DFT results

Formula	Symmetry	System	Theory	Result
monoclinic GaSi3C3N	Pm	free carriers (electrons)	HSE06 with spin–orbit coupling	maximum PF/τ at 300 K 5.5 ×10¹⁰ W/(m K² s); maximum PF/τ at 600 K 23 ×10¹⁰ W/(m K² s); maximum PF/τ at 900 K 49 ×10¹⁰ W/(m K² s)
Ca5ZnO6	C2/m	electrons	r2SCAN with spin–orbit coupling	900 K Seebeck coefficient when doped to 1e+18 carriers per cubic centimeter -536 μV/K; 900 K Seebeck coefficient when doped to 1e+19 carriers per cubic centimeter -340 μV/K; 900 K Seebeck coefficient when doped to 1e+20 carriers per cubic centimeter -165 μV/K